Calculated properties

PdNaSb (space group P6<sub>3</sub>/mmc, hexagonal) | PBEsol+SOC (remark: doubtful: it includes the strain energy of another functional's geometry) | ΔH<sub>f</sub>: -0.37 eV/atom
SnCuLiMgSTe<sub>3</sub> (space group P1, triclinic) | GGA-PBEsol | ΔH<sub>f</sub>: -0.53 eV/atom
Be<sub>3</sub>Zn<sub>4</sub>Se<sub>3</sub>Te<sub>4</sub> (space group R3m, rhombohedral) | PET-MAD-S 1.6 (machine-learned potential) | ΔH<sub>f</sub>: -0.66 eV/atom
Cu<sub>7</sub>Ti<sub>2</sub> (space group C2/m, monoclinic) | MACE-MPA-0 (machine-learned potential) | ΔH<sub>f</sub>: -0.05 eV/atom
Sr<sub>2</sub>GeO<sub>4</sub> (space group I4/mmm, tetragonal) | TM | ΔH<sub>f</sub>: -2.60 eV/atom
Bi<sub>2</sub>AlGa (space group P6<sub>3</sub>mc, hexagonal) | HSE06+D3(BJ) (remark: doubtful: it includes the strain energy of another functional's geometry) | ΔH<sub>f</sub>: 0.26 eV/atom
Cr<sub>4</sub>W<sub>4</sub>Ta (space group I4/mmm, tetragonal) | r2SCAN+rVV10 | ΔH<sub>f</sub>: 0.14 eV/atom
NbTeSe (space group P-3m1) | r2SCAN+D3(BJ) | ΔH<sub>f</sub>: -0.71 eV/atom
Nb<sub>3</sub>Si<sub>5</sub>C<sub>8</sub> (space group P3m1, trigonal) | GGA-PBEsol | ΔH<sub>f</sub>: 0.05 eV/atom
Sn<sub>2</sub>CuCo (space group P-3m1, trigonal) | r²SCAN | ΔH<sub>f</sub>: 0.06 eV/atom
Ba2TaTiO6 (space group P4/mmm) | r²SCAN | ΔH<sub>f</sub>: -3.32 eV/atom
Rh<sub>2</sub>Mo (space group I4/mmm, tetragonal) | HSE | ΔH<sub>f</sub>: -0.20 eV/atom